crystal	space group	theory	lattice thermal conductivity at 300 K by Slack's formula [W/(m K)]
Ca3In2O6	Pmc2_1, no. 26	Slack's formula on r2SCAN's elastic constants	3.0
YCr(BO3)2	R-3	Slack's formula on r2SCAN+U's elastic constants	10.16
MgZnS2	P-4m2	Slack's formula on r2SCAN's elastic constants	4.9
BaPdS2	Cmcm, no. 63	Slack's formula on r2SCAN's elastic constants	1.7
Ca4ZrO6	R-3c	Slack's formula on r2SCAN's elastic constants	2.9
Cu2CdSnTe2Se2	C2, no. 5	Slack's formula on r2SCAN+rVV10's elastic constants	1.5
InGeTe	R-3m	Slack's formula on r2SCAN+rVV10's elastic constants	3.5
HgAl2Te4	I-4, no. 82	Slack's formula on r2SCAN's elastic constants	2.7